At the LAK on r2SCAN geometries level, an O atom (bonded to 2 In, 1 Ga and 1 Zn; 3.36 Å from the defect) at an O vacancy (charge 0; the missing O was bonded to 2 In and 2 Zn; nearest metals In at 1.4 Å, Zn at 2.0 Å, Zn at 2.0 Å, Zn at 3.3 Å and Ga at 3.3 Å) in a-InGaZnO₄ cooled at a rate of 270 × 10¹² K/s (remark: such values missed their lab check; a learned potential made the glass; the structure isn't a minimum in HSE06; includes a lasting rearrangement of the glass) shows a ¹⁷O NMR quadrupolar coupling parameter C_Q of 2.73 MHz.